Computed values

Formula	Symmetry	Method	Remark	Calculated minimum direct band gap [eV]
Na₂La₂BiCl₅	I4/mmm, No. 139	GW (G0W0@HSE06)	-	0.770
InSCl	R3m, No. 160	M06-HF	-	8.336
Sr₂AuCuP₂	P6̄m2, No. 187	HSE	doubtful	0.314
C6H18Cl2N2Pd	C2/m	HSE	-	3.976